Simulation summary

At the PBE level, rhombohedral NaLiClBr [R3m, No. 160] shows a ΔE_f of -1.71 eV per atom.
At the PBE+D4 level, trigonal Mg₃Zn₅S₇Se [P3m1, No. 156] (remark: doubtful: it includes the strain energy of another functional's geometry) shows a ΔE_f of -1.10 eV per atom.
At the SevenNet-0 (machine-learned potential) level, orthorhombic RuRhAl [Pmmm, No. 47] shows a ΔE_f of 0.08 eV per atom.
At the PBEsol level, cubic LiIn [Pm3̄m, No. 221] shows a ΔE_f of -0.31 eV per atom.
According to PBE, beta′-TiNi₂Al has a ΔE_f of -0.62 eV per atom.
At the PET-OMat-S (machine-learned potential) level, Mg5Co9As7 [P-6] shows a ΔE_f of -0.30 eV per atom.
According to PET-OMat-S+D3(BJ) (machine-learned potential), orthorhombic In₃AlSb₂P₂ [Amm2, No. 38] has a ΔE_f of -0.10 eV per atom.
According to PBE+D3(BJ), rhombohedral InAlO₃ [R3̄c, No. 167] (remark: doubtful: it includes the strain energy of another functional's geometry) has a ΔE_f of -2.30 eV per atom.
At the PW91 level, orthorhombic Hf₄CN₂ [Cmme, No. 67] (remark: doubtful: it includes the strain energy of another functional's geometry) shows a ΔE_f of -1.28 eV per atom.
According to rev-vdW-DF2, trigonal Sn₂Mo₂S₇Se [P3m1, No. 156] has a ΔE_f of -0.50 eV per atom.
At the LDA level, monoclinic ordered ZnS₀.₂₅Se₀.₇₅ [Cm, No. 8] shows a ΔE_f of -0.74 eV per atom.
According to LDA, trigonal SrZn₂PAs [P3m1, No. 156] has a ΔE_f of -0.69 eV per atom.
According to PBE+D3(BJ), trigonal ordered Mo₀.₅W₀.₅S₂ [P3̄m1, No. 164] has a ΔE_f of -0.98 eV per atom.
At the PBEsol level, monoclinic IrPt₃Ge₄ [Pm, No. 6] shows a ΔE_f of -0.50 eV per atom.
At the PBEsol level, trigonal Li₂AgHF₂ [P3̄m1, No. 164] shows a ΔE_f of -1.40 eV per atom.
At the MACE-MPA-0 (machine-learned potential) level, orthorhombic Fe₂CoPt [Amm2, No. 38] shows a ΔE_f of -0.10 eV per atom.
At the PBE level, orthorhombic ZrMoCo₆ [Pmm2, No. 25] shows a ΔE_f of -0.08 eV per atom.
According to PBEsol, La4Mn3FeSi4 [I-42m] has a ΔE_f of -0.53 eV per atom.
According to PBE+D3(BJ), trigonal ZrV₂SSe₅ [P3m1, No. 156] has a ΔE_f of -0.92 eV per atom.
According to PBE, Au2Ge2S5 [P-3m1] has a ΔE_f of 0.06 eV per atom.
At the PBE+D3(BJ) level, trigonal WMoS₃Se [P3m1, No. 156] shows a ΔE_f of -0.90 eV per atom.
At the PBE+U level, Na2MnP2O7 [Imma] shows a ΔE_f of -2.56 eV per atom.
At the PBE+D3(BJ) level, rhombohedral GaBP₂ [R3m, No. 160] (remark: doubtful: it includes the strain energy of another functional's geometry) shows a ΔE_f of -0.16 eV per atom.
According to PET-OMat-S (machine-learned potential), Si5GeSb8 [Pm] has a ΔE_f of 0.36 eV per atom.
At the revTPSS level, rhombohedral ScFeO₃ [R3m, No. 160] (remark: doubtful: it includes the strain energy of another functional's geometry) shows a ΔE_f of -1.98 eV per atom.
According to optB88-vdW, rhombohedral TaReS₂Se₂ [R3m, No. 160] has a ΔE_f of -0.70 eV per atom.
According to LDA, orthorhombic ZrO₂ [Pca2₁, No. 29] (remark: doubtful: it includes the strain energy of another functional's geometry) has a ΔE_f of -3.86 eV per atom. As measured, ZrO2 (baddeleyite, P21/c) has a formation enthalpy of -1100.6 kJ/mol.
According to PBEsol, hexagonal Mg₂PBr [P6̄m2, No. 187] has a ΔE_f of -0.77 eV per atom.
At the PBE level, rhombohedral ordered InP₀.₂As₀.₈ [R3m, No. 160] shows a ΔE_f of -0.23 eV per atom.
At the PBE level, rhombohedral Ir₃Se₈ [R3̄, No. 148] shows a ΔE_f of -0.25 eV per atom.
According to PBEsol, rhombohedral Sc₂Nb₂CN₃ [R3̄m, No. 166] has a ΔE_f of -1.29 eV per atom.
According to PBEsol, trigonal Pb₂CGe [P3m1, No. 156] has a ΔE_f of 0.74 eV per atom.